Computed values

In4NPAs2 in Pm, Sb substituting for P, 1 in 4 | LDA (remark: doubtful: it includes the strain energy of another functional's geometry) | substitutional energy 0.81 eV
Hf3Zr2CN4 in I4/mmm, Ta substituting for Zr, 1 in 10 | PBEsol | substitutional energy 1.46 eV